{"compound": "ZnMg3O4", "space_group": "#44", "system": "(100) surface plane, 8.7 Å film", "method": "HISS", "E_vac − E_VBM [eV]": 6.61}